First-principles data

Calculations on the Si-Ge pair (Si_{Al}–Ge_{Al}) in aluminium nitride (charge +1, spin 1/2, about Cs symmetry, nucleus: Al with 4 N at 1.88 to 1.90 Å, 3.13 Å from the atom with the most spin, mean of 2 alike) with HSE06 (remark: this charge is never the stable one; the isotropic part lacks core polarization) yield a smallest-magnitude principal value of the ²⁷Al hyperfine tensor of -9.11 MHz, an intermediate-magnitude principal value of the ²⁷Al hyperfine tensor of -9.95 MHz and a largest-magnitude principal component of A(²⁷Al) of -10.5 MHz.

Calculations on Re substituting for Al in α-aluminium oxide (charge +1, spin 3/2, about C3 symmetry, nucleus: Al with 6 O at 1.82 to 2.01 Å, 2.87 Å from the atom with the most spin, mean of 3 alike) with HSE06 (remark: the isotropic part lacks core polarization) yield a smallest-magnitude principal value of the ²⁷Al hyperfine tensor of 4.49 MHz, an intermediate-magnitude principal value of the ²⁷Al hyperfine tensor of 4.61 MHz and a largest-magnitude principal component of A(²⁷Al) of 6.89 MHz.